Calculated properties

Ti3IrRh2 [P4/mmm]
functional: HSE06
DOS near E$_F$ (about ±0.2 eV): 0.488 states/eV per atom

tetragonal Mg$_2$Sc$_2$Ag$_3$Zn [No. 115]
functional: PET-OMat-S (machine-learned potential)
formation energy per atom: -0.30 eV/atom

rhombohedral K$_3$Cu$_3$P$_2$ [No. 166], at p = 4 GPa
functional: PBEsol
remark: without LO-TO splitting
highest optical phonon frequency at Γ: 404 cm^-1

fluorite-type PtSn$_2$, (110) plane strained biaxially by +1.2%
functional: optB88-vdW
remark: without LO-TO splitting
highest optical phonon frequency at Γ: 130 cm^-1